Calculated properties

We ran one-shot HSE06 on r2SCAN+rVV10 orbitals and geometries on a free-standing Hf0.5Zr0.5O2 slab (parent phase: tetragonal P42/nmc, orientation: (100), cation layers: 8) (indexed on a 3.6 × 3.6 × 5.2 Å cell, Hf and Zr in alternate planes, with 3 NH3 taken up on each face per 37 Å² cell) (remark: not checked against measurements; the bare film is only metastable) and found that its [E(slab + n NH3) − E(bare slab) − n E(NH3)]/n is -0.923 eV. We ran rev-vdW-DF2 on the band of the O-H stretch of hydrogen-bonded OH bonded to two Al (one mode per cell) at the reacting site after the step O-H* + Ru(EtCp)2 → O-Ru(EtCp)* + EtCpH on hydroxylated α-Al2O3(0001) (15.3 bridging OH/nm²) (1.4 nm² cell) (remark: such values missed their lab check in r2SCAN+rVV10; the product may have lower forms) and found that its ω_harm is 3603 cm-1. We ran harmonic transition-state theory on r2SCAN+rVV10//rev-vdW-DF2 on the dissociation of adsorbed IrF6 into adsorbed IrF5 and F on C2H5-precovered Ir(111) (4.8 C2H5 per nm²) (1.03 nm² cell) (remark: the same calculation in rev-vdW-DF2 missed its lab check on clean surfaces' barriers; may be too fast, as any rise to the separated fragments isn't counted) and found that its base-10 logarithm of the forward reaction rate constant in s⁻¹ at 200 °C is 4.7, its base-10 logarithm of the forward reaction rate constant in s⁻¹ at 300 °C is 6.0, its base-10 logarithm of the forward reaction rate constant in s⁻¹ at 400 °C is 7.0 and its log₁₀ of the reaction probability per gas-surface collision at 300 °C, without blocking by the layer is 0.0. When the gas-phase dissociative ionization e⁻ + Sc(NEtMe)2(OH) → Sc(NEtMe)(OH)⁺ + NEtMe + 2 e⁻ is calculated with B2GP-PLYP-D3(BJ)//ωB97X-D3(BJ) (remark: not checked against measurements), the thermochemical threshold E_th(0 K) is 9.02 eV. We ran r2SCAN meta-GGA on magnesium aluminate (MgAl2O4) in Fd-3m (spinel structure, in tension along [100], other stresses relaxed) (remark: past the first instability in r2SCAN) and found that its min. Al-O distance at max. stress (neighbors defined at zero strain) is 1.85 Å, its max. Al-O interatomic distance at max. stress (zero-strain neighbor list) is 2.32 Å, its min. Mg-O distance at max. stress (neighbors defined at zero strain) is 2.02 Å and its max. Mg-O interatomic distance at max. stress (zero-strain neighbor list) is 2.02 Å. When V randomly substituted for Mo in molybdenum (Mo) in Im-3m (25.0 per 100 lattice sites, atoms at rest, averaged over directions) is calculated with r2SCAN + Kubo-Greenwood on PBEsol geometries, the ρ_0 is 6.3 uOhm cm and the residual resistivity per unit defect concentration is 0.25 μΩ cm per % of sites. We ran r2SCAN meta-GGA on a defect pair of F at the O position and Si at the Y position (F_O–Si_Y) in cubic yttrium oxide in Ia-3 (charge -1, C1 symmetry, atom: the defect's F, with 3 Y and 1 O as neighbours) and found that its highest single-atom vibrational wavenumber with all other atoms frozen is 474 cm-1, its Einstein-oscillator wavenumber ν̃_E for one atom vibrating along its second-stiffest axis in an otherwise rigid lattice is 255 cm-1 and its Einstein wavenumber along the softest principal axis (all other atoms fixed) is 199 cm-1. We ran DD-PBE0 on r2SCAN geometries on interstitial Rh in amorphous GeS2 (mean over cells' lowest sites) (remark: not checked against measurements; a learned potential made the glass; the guest binds to a flaw of the glass in some cells; charge or spin leaves the guest in some cells; an electronic state is unsure) and found that its ε(+/3+) − E_v is 0.05 eV.